Calculated properties

Al(CH3CH(CH2)CH3)2(CH2CHCH2) adsorbed on Al/Co-terminated CoAl(110) / rev-vdW-DF2 (remark: a bond is so stretched that an adsorbate may be little more than its pieces; the program warned about an electronic state; some starts fell apart, so it may be short-lived) / shortest bond from adsorbate Al to surface Co: 2.41 Å / shortest bond from adsorbate Al to surface Al: 2.80 Å / shortest bond from adsorbate C to surface Co: 2.06 Å / longest Al-C bond length within the adsorbate: 2.06 Å / longest C-C bond length within the adsorbate: 1.53 Å / C-H bond length within the adsorbate: 1.15 Å